DFT results

Formula, Symmetry, Case, Theory, Remark, ΔE_sub [eV]
chalcopyrite CdSiAs2, -, "Sr(Cd) defect, 1 in 8", r2SCAN, -, -0.69
Gd2Ni12As7, P-6, "Ba(Gd) defect (18-fold site), 1 in 4", SevenNet-0 (machine-learned potential), -, 2.03
Co2Al5, P6_3/mmc, "Mn(Co) defect (6-fold site), 1 in 8", PET-OMat-S (machine-learned potential), -, 1.35
ZrSn3S4Se4, C2/m, "Cl(S) defect (next to 3 Sn), 1 in 8", LDA, doubtful: it includes the strain energy of another functional's geometry, -0.98